Calculated properties

YbBi2O4Br (space group P4/mmm) was studied in r2SCAN meta-GGA, where its ΔE to next VB (same spin) equals 0.02 eV.

K2PbPuS4 (space group P2/m) was studied in r²SCAN+rVV10, where its ΔE to next VB (same spin) equals 0.34 eV.